{"compound": "In₃AlAs₄", "space_group": "P4̄3m", "system": "Ruᵢ, ordered phase of the alloy", "method": "HSE06", "minimum Ru–Al interatomic distance in charge state +1 [Å]": 2.51, "minimum Ru–Al interatomic distance in charge state 0 [Å]": 2.45}
{"compound": "AlAs", "system": "Ruᵢ", "method": "HSE06", "minimum Ru–Al interatomic distance in charge state +2 [Å]": 2.57, "minimum Ru–Al interatomic distance in charge state +1 [Å]": 2.53, "minimum Ru–Al interatomic distance in charge state 0 [Å]": 2.51}